Crystal & Case & Functional & Remark & Core-level Cu 2p3/2 binding energy (from the Fermi level, calibrated to one measured line) [eV] & Core-level Cu 2p3/2 binding-energy shift (relative to the substrate's own line) [eV] \\
\hline
clean Cu(111) surface & surface Cu atom (bonded to 9 Cu, and to N of the adsorbate; 0.2 Å above the adsorbate-free surface's top heavy atom) beside intact adsorbed As(NMe2)3, coverage 1.14 × 10¹⁴ cm⁻² & PBEsol ΔSCF on r2SCAN+rVV10 geometries & its lab check passed, but had no case like this & 932.49 & -0.32 \\